{"compound": "baddeleyite-type HfO2", "system": "Ti substitutional on Hf next to a Zr substitutional on Hf, charge -2, spin 1, about C1 symmetry, nucleus: Hf with 7 O at 2.05 to 2.25 Å, 4.02 Å from the atom with the most spin", "method": "HSE", "remark": "hardly checked against measurements for such a metal; the isotropic part lacks core polarization", "isotropic hyperfine coupling constant of ¹⁷⁷Hf [MHz]": 2.21, "¹⁷⁷Hf dipolar HFC A_dip (A∥ = A_iso + 2A_dip) [MHz]": 0.18}